Computed values

r2SCAN+rVV10 predicts that W2Te3 in C2/m has a magnetic moment per atom of 0.00 μB/atom. r²SCAN predicts that Cu7O3 in Pmmm has a magnetic moment per atom of 0.00 μB/atom. r²SCAN gives TlPd6V in Fm-3m a magnetic moment per atom of 0.23 μB/atom. r²SCAN predicts that TaCu3Se3S in R3m has a magnetic moment per atom of 0.00 μB/atom. r2SCAN+rVV10 gives HfPtTeSe6 in P3m1 a magnetic moment per atom of 0.00 μB/atom. r²SCAN predicts that TiCrSn4 in P6222 has a magnetic moment per atom of 0.00 μB/atom. r²SCAN predicts that CsMn2SbBr2 in Pnma has a magnetic moment per atom of 0.00 μB/atom. r2SCAN+U gives Co3ZnSb4O14 in P63 (remark: the magnetic order is undecided) a magnetic moment per atom of 0.00 μB/atom. r2SCAN+U predicts that NbScNi2O6 in R32 has a magnetic moment per atom of 0.00 μB/atom. r²SCAN predicts that Zr3O2 in R-3c has a magnetic moment per atom of 0.00 μB/atom. r²SCAN predicts that MoRa2O4 in Pnma has a magnetic moment per atom of 0.00 μB/atom. r²SCAN predicts that Ru7C in P3m1 has a magnetic moment per atom of 0.00 μB/atom. r²SCAN predicts that LiFe3Pd4Al8 in R-3m has a magnetic moment per atom of 0.00 μB/atom. r²SCAN predicts that AlCr in Pm-3m has a magnetic moment per atom of 0.00 μB/atom. r2SCAN+U gives NiVO5As in Pnma a magnetic moment per atom of 0.00 μB/atom. r2SCAN+rVV10 gives AlPtBiSe4 in Pnma a magnetic moment per atom of 0.00 μB/atom. r2SCAN+rVV10 gives HgNaAs in F-43m a magnetic moment per atom of 0.00 μB/atom. r2SCAN+rVV10 gives IrBiYO5 in P-4m2 a magnetic moment per atom of 0.00 μB/atom. r²SCAN predicts that SrCoN in P42/mmc has a magnetic moment per atom of 0.00 μB/atom. r²SCAN gives KSrSb in F-43m a magnetic moment per atom of 0.00 μB/atom. r²SCAN predicts that OsMo6W2C9 in P-62m has a magnetic moment per atom of 0.00 μB/atom. r2SCAN+U predicts that InMn2LiRb3F11 in P4/nmm (remark: the magnetic order is undecided) has a magnetic moment per atom of 0.00 μB/atom. r2SCAN+rVV10 predicts that arsenic in R-3m has a magnetic moment per atom of 0.00 μB/atom. r2SCAN+rVV10 predicts that Sb3Te5 in P-3m1 has a magnetic moment per atom of 0.00 μB/atom. r²SCAN gives Co3B2 in P63/mmc a magnetic moment per atom of 0.00 μB/atom. r²SCAN gives silver titanate in Cmc21 a magnetic moment per atom of 0.00 μB/atom. r²SCAN gives Zn3Cu2Os in Cmmm a magnetic moment per atom of 0.00 μB/atom. r2SCAN+rVV10 gives Y2CdS4 in I-4m2 a magnetic moment per atom of 0.00 μB/atom. r2SCAN+rVV10 gives CrAlO4F in Pnnm a magnetic moment per atom of 0.00 μB/atom. r²SCAN predicts that Nb2Sn4Hf2O13 in P1 has a magnetic moment per atom of 0.00 μB/atom. r2SCAN+rVV10 gives Ti2CO2 in C2/m a magnetic moment per atom of 0.02 μB/atom. r²SCAN gives Ga3O4 in P63mc a magnetic moment per atom of 0.00 μB/atom.